Simulation summary

1. TiSn2O6 (space group P-31m): MACE-MPA-0 (machine-learned potential) bulk modulus 171 GPa
2. BeHgCuTe3 (space group Imm2): PET-OMat-S (machine-learned potential) bulk modulus 46 GPa
3. Cu2Sn2P3Sb (space group C2): MACE-MPA-0 (machine-learned potential) bulk modulus 55 GPa
4. Fe2NiPd (space group P4/nmm): PET-OMat-S (machine-learned potential) bulk modulus 170 GPa
5. Sr4CaCu (space group P4/mmm): HSEsol bulk modulus 15 GPa
6. HfNbCS (space group P-3m1): MACE-MPA-0 (machine-learned potential) bulk modulus 186 GPa
7. Ga4As3N (space group Pm-3m): PET-OMat-S (machine-learned potential) bulk modulus 79 GPa
8. Mg3HgS3Se (space group Amm2): PET-OMat-S (machine-learned potential) bulk modulus 50 GPa
9. Mg4IrPdIn2 (space group P-6m2): HSE06 hybrid DFT bulk modulus 83 GPa
10. Co5Cu3 (space group R-3m): EAM (force field) bulk modulus 158 GPa
11. Cs2La2TeSe3 (space group P3m1): DFT (PBEsol) bulk modulus 32 GPa
12. Ir3CuN (space group Pm-3m): DFT (PBEsol) bulk modulus 293 GPa
13. TlNbO4 (space group P2/c): SevenNet-0 (machine-learned potential) bulk modulus 121 GPa
14. TiAgCu2 (space group Pmm2): SevenNet-0 (machine-learned potential) bulk modulus 116 GPa
15. Au3Cu2 (space group R-3m): r2SCAN meta-GGA bulk modulus 149 GPa
16. NiCo2Ir2ZnGa2 (space group P4mm): MACE-MPA-0 (machine-learned potential) bulk modulus 192 GPa
17. MgNi2Ga (space group P42/mmc): MACE-MPA-0 (machine-learned potential) bulk modulus 115 GPa
18. Ni2InCuSn4 (space group P-3m1): DFT (PBEsol) bulk modulus 89 GPa
19. ZrTaSTe3 (space group P3m1): HSE06+D3(BJ) bulk modulus 46 GPa
20. NiPdSi2 (space group P4mm): MACE-MPA-0 (machine-learned potential) bulk modulus 148 GPa
21. Hg2Cd2SeTe3 (space group P3m1): DFT (PBEsol) bulk modulus 43 GPa
22. Ca2TaIr4Si3 (space group P-4m2): r2SCAN meta-GGA bulk modulus 162 GPa
23. Li6AsP (space group P-6m2): DFT (PBEsol) bulk modulus 38 GPa
24. La3Se2S (space group Immm): MACE-MPA-0 (machine-learned potential) bulk modulus 71 GPa